Ta2Au (P-1) was studied in HSE, where its calculated band gap equals 0.00 eV.
Within HSE, the (100) facet of Sc4CP2 (Pbam) (12.9 Å film) is found to have a calculated band gap of 0.00 eV.
Within HSE, a (110) slab of Sr2CaMg3 (about 9 Å thick (on the ordered crystal's own axes), with Y for the outermost Ca) is found to have a calculated band gap of 0.00 eV.
Within optB88-vdW, the (001) facet of NiSiO3 (nickel metasilicate) (C2/c) (4.9 Å film) (remark: doubtful: the cells may differ in a second way, such as a distortion that only some of them made, so their differences needn't come from the stated change) is found to have a calculated band gap of 0.00 eV.